DFT results

Compound & Symmetry & Case & Method & Remark & Result & measured \\
\hline
RbSrLaWO6 & F-43m & - & r2SCAN & doubtful & directional harmonic mean hole mass ⟨1/mh*⟩⁻¹ 2.102 m_e & - \\
strontium tin bromide (SrSnBr4) & P4/nmm & pressurized to 1 GPa & r²SCAN+rVV10 & - & directional harmonic mean hole mass ⟨1/mh*⟩⁻¹ 0.940 m_e & - \\
hübnerite (MnWO4) & - & biaxially strained by +4.5% in the (100) plane, cell otherwise fixed & r²SCAN+rVV10 & - & directional harmonic mean hole mass ⟨1/mh*⟩⁻¹ 1.150 m_e; largest local spin magnetic moment μ_spin 4.519 μ_B & unstrained MnWO4 (P2/c): ordered moment 4.42 μB (for Mn) \\
Pb2YInSe5 & Cmc21 & - & r2SCAN & - & directional harmonic mean hole mass ⟨1/mh*⟩⁻¹ 1.000 m_e & - \\